{"formula": "Pt8In", "sg": "I4/mmm", "case": "(100) surface, 4.2 Å film", "xc": "GGA-PBEsol", "density of states within about 0.2 eV of the Fermi energy [states/eV per atom]": 2.050}